r²SCAN run on SrLu₂GeO₆ (P2₁, no. 4) finished: net moment = 0.00 μB/atom
r²SCAN+rVV10 run on Ti2TaO6Br (Cmcm) finished: holes' distance to the next band at their edge = 0.39 eV, holes' least distance to the next band, among the states near their edge = 0.00 eV
r²SCAN run on CoAuCl₃ (R3̄c, no. 167) finished: bulk modulus = 58 GPa
HSE06 run on K₃Cu₃Sb₂ (R3̄m, no. 166) finished: calculated least direct gap = 1.82 eV
r²SCAN+U run on trilayer Ruddlesden–Popper Pr₄Ni₃O₁₀ (I4/mmm, no. 139) finished: volume = 11.9 Å³/atom
r²SCAN+rVV10 run on Ca₂BN₂(N₃) (C2/m, no. 12) finished: density = 2.22 g/cm³, energy above competing phases = 47 meV/atom, cohesive energy = 5.22 eV/atom
r²SCAN run on V₂B₃ (Cmcm, no. 63) finished: net moment = 0.00 μB/atom
HSE06 run on Na₅MgSnSb (P6̄m2, no. 187) finished: calculated least direct gap = 0.58 eV
r²SCANh run on LiBaTeF (P4/nmm, no. 129) finished: calculated least direct gap = 3.58 eV, density = 4.89 g/cm³, energy above competing phases = 59 meV/atom
r²SCAN+rVV10 run on Ag₂CdSnSe₄ (Pmn2₁, no. 31) finished: density = 5.76 g/cm³, energy above competing phases = 10 meV/atom, cohesive energy = 3.13 eV/atom; vs experimental value: Ag2CdSnSe4 (orthorhombic, Cmc21): density = 5.821 g/cm³ (X-ray density)
r²SCAN+rVV10 run on CsPbF₃ (R3̄c, no. 167) finished: calculated least direct gap = 3.10 eV
r²SCAN run on KRuO₂F (I4₁/a, no. 88) finished: density = 4.45 g/cm³, cohesive energy = 4.33 eV/atom